First-principles data

crystal & symmetry & system & theory & deformation potential E_def of the valence band [eV] \\
\hline
As2Te3 & #34 & temperature: 300, bands: hse06, carriers: holes, doping: 19 & strained cells' levels (r2SCAN, without spin-orbit coupling) & 2.2 \\
CdMg4Sb10 & #80 & temperature: 600, bands: hse06, carriers: holes, doping: 19 & strained cells' levels (r2SCAN, without spin-orbit coupling) & 1.3 \\
Ga2Se3 & #12 & temperature: 900, bands: hse06, carriers: holes, doping: 19 & strained cells' levels (r2SCAN, without spin-orbit coupling) & 1.4 \\
Mg3N2 & Ia-3 & - & strained cells' levels (r2SCAN, without spin-orbit coupling) & 3.3 \\